Calculated properties

- Be₈Se₅O₃ [Cm, no. 8]: DD-RSH-CAM median optical transition energy 8.560 eV
- NiCu4Al2 [R3m], Pd substituting for Cu (site 1 of 4), 25% Pd: LDA density of states within about 0.4 eV of the Fermi energy 0.456 states/eV per atom
- platinum nickel fluoride PtNiF₂ [R3̄m, no. 166], (112̄0) face, film thickness 8.4 Å: GGA-PBEsol surface energy σ 0.69 J m-2
- (010)-oriented ordered Mg₀.₅Zn₀.₅S surface [Pnma, no. 62], film thickness 3.7 Å: HSE (remark: doubtful: the cells may differ in a second way, such as a distortion that only some of them made, so their differences needn't come from the stated change) film thickness (nucleus to nucleus) 4.087 Å
- strontium rhodium antimonide Sr₂Rh₃Sb₄ [Fmmm, no. 69]: r²SCAN unit-cell parameter a 6.004 Å, unit-cell edge length b 10.64 Å, cell length c 13.50 Å, mass per unit volume 7.477 g/cm3, mean nearest-neighbor separation 2.815 Å, shortest interatomic contact 2.623 Å
- ZrCoGe [Pnma], (010) surface, 7.8 Å film: r2SCAN+rVV10 WF 4.34 eV
- Ba3RhC3N3 [P63/m], (0001) surface, 5.7 Å film: GGA-PBEsol surface energy σ 0.52 J m-2
- ruthenium silver copper oxide RuAgCuO₄ [Imma, no. 74], Co_{Ru}, sublattice concentration 1/4: HSE (remark: doubtful) total spin magnetic moment of the cell 7 μ_B, largest on-site spin moment 2.067 μ_B
- strontium gold zinc silicide Sr₂Au₄ZnSi₃ [C222, no. 21], Sn_{Si} (5-fold site), sublattice concentration 1/9: r2SCAN+SOC (remark: doubtful: it includes the strain energy of another functional's geometry) substitution energy -0.16 eV
- zirconium tantalum carbide ZrTa₄C₃ [P6₃/mmc, no. 194], Ge_{C} (site 1 of 2), x_Ge = 16.7%: rSCAN density of states within about 0.4 eV of the Fermi energy 0.562 states/eV per atom
- Ag7In [Fm-3m], Pb substituting for In, 1 in 4: GGA-PBEsol density of states within about 0.4 eV of the Fermi energy 0.250 states/eV per atom
- Mg8La, (110) film, about 14 Å thick ({100} on the underlying cubic axes), with Cd for the outermost Mg: HSE calculated E_gap 0.00 eV
- strontium ruthenium oxide Sr₄RuO₆ [R3̄c, no. 167]: HSE magnetic moment 0.18 μB per atom
- Hf₆RhSn₂ intermetallic [P6̄2m, no. 189], Nb_{Hf} (13-fold site), sublattice concentration 1/18: rev-vdW-DF2 (remark: doubtful: it includes the strain energy of another functional's geometry) substitution energy 0.47 eV
- InSeO₃F [P2₁/m, no. 11], As_{O} (2-fold site), sublattice concentration 1/12: MS0 total spin magnetic moment of the cell 1 μ_B, largest on-site spin moment 0.394 μ_B
- tantalum telluride TaTe₂, vanadium dopant on a Ta site in a sheet, sublattice concentration 1/12: mBEEF WF 5.16 eV